Ru(0001) surface with a monolayer of hydrogen adsorbed at fcc hollow sites, intact adsorbed BH3, surface coverage 0.99 nm⁻² / r2SCAN on r2SCAN+rVV10 geometries (remark: a bond of the surface opens) / work function of the adsorbate-covered surface 4.75 eV
baddeleyite-type HfO₂, Ta-Y pair (Ta_Hf–Y_Hf), charge +1, spin 1/2, about C1 symmetry, nucleus: O with 3 Hf at 2.06 to 2.17 Å, 2.6 Å from the atom with the most spin / HSE06 hybrid DFT / isotropic ¹⁷O HFCC -17.5 MHz / ¹⁷O dipolar hyperfine coupling T (A∥ = a_iso + 2T) -17.0 MHz / electric quadrupole interaction constant eQV_zz/h of O-17 -1.51 MHz / quadrupole asymmetry parameter 0.71 / atomic spin population (Voronoi partitioning) 0.100 electrons / s-orbital spin population in the atom's PAW sphere 0.003 electrons